{"compound": "Ni3Si2", "space_group": "R-3m, No. 166", "method": "DFT (r2SCAN)", "K_0 [GPa]": 188}